Simulation summary

formula & space group & case & theory & remark & result \\
\hline
H$_{2}$_ad → 2 H_ad on Mo(321) with a preadsorbed C layer of 7.2 atoms nm⁻² & - & in-plane cell area 1.11 nm² & optB88-vdW//rev-vdW-DF2 & not checked against measurements; the surface itself rearranges & Δ$_{r}$E for separately adsorbed species -0.71 eV \\
reduced-density amorphous InGaZnO$_{4}$ (ρ = 5.24 g cm⁻³) & - & O atom (neighbours Ga at 1.84 Å (which has 4 O), Ga at 1.88 Å (4 O), In at 2.24 Å (6 O); 3.07 Å from the defect) at an O vacancy holding one H (charge -1; as H on metal; the missing O was bonded to 1 In and 2 Zn; nearest metals Zn at 1.9 Å, In at 2.4 Å, Zn at 2.8 Å, Ga at 3.2 Å and Ga at 3.4 Å) & r2SCAN ΔSCF & not checked against measurements; a learned potential made the glass; metals trap two of the electrons, and in HSE06 such forms are almost never as stable as charge +1; without the cell's charged background, about 0.2 eV higher per unit of positive charge & O 1s core-level shift (CLS) from the mean O binding energy in the pristine film 0.34 eV \\
F⁻ attack on SiHF$_{2}$-H in water with cleavage of the Si–H bond & - & associative pathway, 3 additional explicit waters, etchant concentration 1 mol/L & ωB97M-V/SMD//B3LYP-D4 & this method missed its lab check & Gibbs free energy of activation ΔG‡ at 25 °C for the greatest climb from the reactants or any previously reached minimum 94.6 kJ mol⁻¹; log₁₀(k$_{TST}$/s⁻¹) per bond (25 °C, [etchant] = 1 M) -3.8; common logarithm of the per-bond second-order rate constant k$_{2}$ in L mol⁻¹ s⁻¹ (Eyring theory, 25 °C, infinite dilution) -0.4 \\
unsupported (112) thin film of I41/amd anatase TiO$_{2}$ with a thickness of 6 metal-atom layers & - & bare surfaces & r2SCAN+rVV10 & not checked against measurements & out-of-plane distance between metal-ion layers 1 and 2, numbered from each free surface and averaged over the two 2.279 Å; out-of-plane distance between metal-ion layers 2 and 3, numbered from each free surface and averaged over the two 2.319 Å; out-of-plane distance between metal-ion layers 3 and 4, numbered from each free surface and averaged over the two 2.316 Å \\
H-substituted O site in an a-Al$_{2}$O$_{3}$ layer stack contacted by TiN(001) electrodes & - & 1.9 Å from the terminating plane of the electrode at interface 1, local bonding 3 Al + 1 Ti, density per area 8.6×10¹³ cm⁻² & LAK & one site in one model; includes another atom's leaving its site; includes a wider rearrangement of the stack; another form of the defect shifts it differently; only its sign was checked against measurements & ΔΦ$_{e}$, positive for increasing effective work function 0.18 eV \\
hexagonal GaN & - & substitutional Mn impurity at the Ga site, M$_{tot}$ = 4 μ_B at q = 0, M$_{tot}$ = 5 μ_B at q = -1 & HSE06 hybrid DFT & - & ΔQ in the one-dimensional configuration coordinate diagram (0/-1) 1.22 amu^½ Å; maximum atomic displacement between charge states 0 and -1 0.17 Å \\
gas-phase ligand exchange Ru(acac)2(CO)2 + SiH2Cl2 → Ru(acac)Cl(CO)2 + SiH2ClOC(CH3)(CHC(CH3)(O)) & - & acac: acetylacetonate & PBE0-D3(BJ)//ωB97X-D3(BJ) (ωB97X-V for some structures) & not checked against measurements & 298 K activation enthalpy for the singlet channel measured from the separated-reactant asymptote 81.0 kJ mol⁻¹ \\
the gas-phase reaction Mg(acac)2(SMe2) → Mg(acac)2 + Me2S & - & acac: acetylacetonato & r2SCAN-D4//PBE0-D3(BJ) & not checked against measurements & bond dissociation energy at 298 K (as an enthalpy) 36.4 kJ mol⁻¹ \\
gas-phase reaction Al(vinyl)3 → AlH(vinyl)2 + C2H2 & - & - & PBE0-D3(BJ) & not checked against measurements & reaction enthalpy ΔH$_{r}$ at T = 298 K 201.1 kJ mol⁻¹; entropy change of the reaction at 298 K and 1 bar 143 J/(mol K) \\
interstitial S at the asymmetric 52.2° grain boundary (3 -4 0)/(2 -11 10) (Σ75) in fcc Cu & - & site ranked 3 of 62 from the most stable by a learned potential, 1.04 solute atoms per nm² & PBEsol + Landauer transport & the same calculation in r2SCAN missed its lab check on pure metals' clean boundaries & excess specific resistance relative to the clean boundary 0.097 fΩ m²; AR 0.292 fΩ m²; electron reflection coefficient R (mean) 25.4 %; ballistic Landauer conductance per unit area 0.8716 ×10¹⁵ S/m² \\
H$_{2}$S on trimethylsilylated α-cristobalite SiO$_{2}$(101) (2.4 OSiMe3 and 2.4 OH per nm²) & - & coverage 0.61 × 10¹⁴ cm⁻², molecular state & ωB97M-V//r2SCAN+rVV10 & not checked against measurements; one of several forms of this termination & adsorbate binding energy E$_{b}$ (more negative = stronger binding) -0.46 eV \\
cubic GaAs & - & substitutional Cl impurity at the As site, charge 0, atom: Cl with 4 Ga at 2.41 to 2.98 Å, part of the defect & r2SCAN meta-GGA & - & ground-state q$_{Bader}$(Cl) -0.66 e \\
coherently strained Re on Pt(100) & - & - & r2SCAN+rVV10 & - & coherency strain relative to fcc (100) with the same volume per atom (tensile positive) 1.2 % \\
elementary reaction Ru(acac)3(ads) → Ru(CH$_{3}$C(O)CHC(CH$_{2}$)O)(acac)2(ads) + H(ads) on the Ru(0001) surface & - & acac: acetylacetonate & harmonic transition-state theory on RPBE//rev-vdW-DF2 & - & log10 of the reactive sticking coefficient at 300 °C -20.1 \\
CH$_{3}$/Si(100)-(2×1)-Cl (one Cl bonded to each dimer atom) & - & coverage 0.85 × 10¹⁴ cm⁻², molecular state & r2SCAN+rVV10 & a bond of the surface opens & shortest adsorbate–surface C–Si distance 1.88 Å; largest change in C-H bond length on adsorption 0.014 Å \\
Al-Ni-Sc compound Al$_{2}$NiSc & No. 63 & r2SCAN-optimized geometry with lattice parameters a < c < b & LAK + Boltzmann transport with a constant mean free path & the same calculation in r2SCAN missed its lab check; a component's sign depends on the scattering that is assumed; so anisotropic that a polycrystal's value can lie far from the mean & ordinary R$_{H}$ (B ∥ a, B → 0, 295 K) 1.30 ×10⁻¹⁰ m³/C; ordinary low-field Hall coefficient R$_{H}$ for B ∥ b at 295 K (negative for electrons) 3.97 ×10⁻¹⁰ m³/C; R$_{H}$ (ordinary, B → 0, B ∥ c, T = 295 K, negative if electron-like) 1.41 ×10⁻¹⁰ m³/C; orientation-averaged normal Hall coefficient at 295 K (low field, negative for n-type conduction) 2.22 ×10⁻¹⁰ m³/C \\
Pca2₁ HfO$_{2}$ with Gd on 3.12% and Nb on 3.12% of the cation sites & - & cell and ions relaxed to zero stress, single Hf$_{30}$GdNbO$_{64}$ SQS cell & r2SCAN+rVV10 & - & ⟨ε^S⟩, static relative permittivity 21.6; static relative permittivity ε$_{r}$ along the long axis a at constant strain 19.3; κ along b (static, fixed strain) 23.5; static dielectric constant along the polar c axis at fixed strain 22.1 \\
the reaction TaCp(CO)4(g) + 9/2 [Al(CH3)2Cl]2(g) + 5 H2(g) → Al3Ta(s) + 6 Al(CH3)3(g) + CpH(g) + 4 CO(g) + 9 HCl(g) & - & - & r2SCAN+rVV10//rev-vdW-DF2 & this method missed its lab check, putting depositions too far uphill & ΔE$_{el}$ for the reaction 20.28 eV; Gibbs free energy change at 200 °C for gaseous reactants and products each at 1 bar 12.58 eV; Gibbs free energy change at 300 °C for gaseous reactants and products each at 1 bar 11.07 eV; Gibbs free energy change at 400 °C for gaseous reactants and products each at 1 bar 9.60 eV \\
gas-phase dissociative ionization e⁻ + GeH3(OSiMe3) → GeH3 + OSiMe3⁺ (rearranged) + 2 e⁻ & - & - & ωB97M-V//ωB97X-D3(BJ) & not checked against measurements & thermochemical threshold E$_{th}$(0 K) 10.33 eV \\
gas-phase reaction SiH3(NHiPr) → SiH4 + HN=CMe2 & - & - & transition-state theory on ωB97M-V//PBE0-D3(BJ) & not checked against measurements & log10 k∞ (s⁻¹) at 200 °C -20.6; log10 k∞ (s⁻¹) at 300 °C -14.7; log10 k∞ (s⁻¹) at 400 °C -10.6 \\
the reaction NiH(tmeda)Cl* → Ni(tmeda)Cl* + H* on Al/Ni-terminated NiAl(110) & - & tmeda: tetramethylethylenediamine & harmonic transition-state theory on RPBE//rev-vdW-DF2 & further bonds break past the saddle & lg(k$_{fwd}$/s⁻¹) at 200 °C 8.0; lg(k$_{fwd}$/s⁻¹) at 300 °C 8.9; lg(k$_{fwd}$/s⁻¹) at 400 °C 9.6; 300 °C reverse rate constant per site at unit coverages, log10(k/s⁻¹) 10.9 \\
Al(CH$_{3}$)Cl$_{2}$ adsorbed on the Al/Co-terminated CoAl(110) surface & - & - & rev-vdW-DF2 & this method missed its lab check on binding energies; some starts fell apart, so it may be short-lived & free energy of adsorption with harmonic vibrational contributions at 200 °C and 10 Pa -0.47 eV; free energy of adsorption with harmonic vibrational contributions at 300 °C and 10 Pa -0.21 eV; free energy of adsorption with harmonic vibrational contributions at 400 °C and 10 Pa 0.04 eV \\
the aqueous conversion of [Hf(C3H2O4)(OH)2(H2O)3] (distorted pentagonal bipyramidal, singlet, ligand bound by 2 carboxyl O) to [Hf(C3H3O4)(OH)3(H2O)2] (octahedral, singlet, ligand bound by 1 carboxyl O, protonated at carboxyl O) & - & balanced by liquid water; ligand, in any protonation state: malonate & PBE0-D3(BJ)/SMD//B3LYP-D4 with no outer waters & not checked against measurements & standard free energy change ΔG° at 25 °C 8.7 kJ mol⁻¹ \\
initially clean wurtzite ZnO(10$\bar{1}$0) surface after adsorption of 8.9 HBr molecules per nm² & - & removal of one surface atom as H2O(g), surface area of 1.34 nm² per cell & r2SCAN+rVV10 & not checked against measurements; a rebuilt layer, which a real surface needn't reach; an upper bound & removal energy at the easiest site found, with any ligands taken from the surface 2.00 eV \\